Calculated properties

- monoclinic HfO2(-111) with hydroxyl coverages of 2.3 OH/nm² (terminal) and 2.3 OH/nm² (bridging), reaction O-H* + WF6 → O-WF5* + HF (first ligand exchange), slab model with a 1.31 nm² lateral cell: ωB97M-V//r2SCAN+rVV10 (remark: not checked against measurements; other bonds change too) E_ads before reaction (negative = bound) -2.86 eV, energy of the separated products relative to the separated reactants -2.36 eV, pre-desorption reaction energy, from separated reactants to adsorbed products -2.21 eV
- single Mo atom adsorbed on the Cu(100) surface at a biaxial tensile strain of 1.5%: transition-state theory on PBEsol with r2SCAN+rVV10's prefactor (remark: not checked against measurements; the prefactor is assumed, and may be tenfold off) kex per path, adatom ↔ surface atom (T = 25 °C) 800 s⁻¹, kex per path, adatom ↔ surface atom (T = 100 °C) 66000 s⁻¹, kex per path, adatom ↔ surface atom (T = 250 °C) 1e+07 s⁻¹, kex per path, adatom ↔ surface atom (T = 400 °C) 1.6e+08 s⁻¹